Simulation summary

Compound; Space group; System; Method; Remark; Result; measured
WTeMo2O12; I4mm, No. 107; biaxially strained by +2% in the (001) plane; PBE; -; average volume per atom 14.5 Å^3/atom; -
Ta2Mo3Co3; Amm2, No. 38; -; PBE; -; E_f 0.15 eV/atom; -
ordered W0.5Mo0.5S1.5Se0.5; P3m1, No. 156; -; PBE+D3(BJ); -; "a 3.182 angstrom; c-axis length 24.51 angstrom; mass density 7.028 g/cc; mean NN distance 2.426 angstrom; minimum first-shell distance around W 2.405 angstrom; longest W–X distance (X = first-shell neighbor) 2.527 angstrom"; -
Pb2ZrSnO6; P4/mmm; at 4 GPa; LDA; -; average volume per atom 13.3 Å^3/atom; -
Ta2Co2O6F; Fd-3m, No. 227; -; PBE+U; -; E_f -2.43 eV/atom; -
KCNSe; Pbcm; -; vdW-DF; doubtful; harmonic mean of the directional hole effective masses 1.624 mₑ; -
RbTlSnF6; P3m1, No. 156; -; AM05; doubtful; harmonic mean of the directional hole effective masses 3.106 mₑ; -
K2TaCl6; Fm-3m, No. 225; +3% uniaxial deformation along [110]; r2SCAN; -; "mass density 3.219 g/cc; mean NN distance 2.642 angstrom; minimum first-shell distance around K 3.480 angstrom; longest K–X distance (X = first-shell neighbor) 3.594 angstrom; strain averaged over the two transverse directions -0.840 %"; unstrained K2TaCl6 (phase not stated): density = 3.017 g/cm³
Cd3SeTe2; Imm2, No. 44; -; PBEsol+D3(BJ); -; theoretical energy band gap 0.47 eV; -
ordered Sn0.5Ge0.25Si0.25; P3m1, No. 156; under an applied pressure of 3 GPa; PET-OMat-S (machine-learned potential); without LO-TO splitting; top zone-centre optical mode 341 1/cm; -
HfO2; P3_121, No. 152; applied [11-20]–[1-100] shear of +4.5%; HSE06@PBE; -; theoretical smallest valence-to-conduction band gap at the same k-point 6.114 eV; unstrained HfO2 (phase not stated): smallest direct gap = 5.9 eV
ordered WTiS1.5Se2.5; P3m1, No. 156; -; PBE+D3(BJ); -; E_f -0.88 eV/atom; -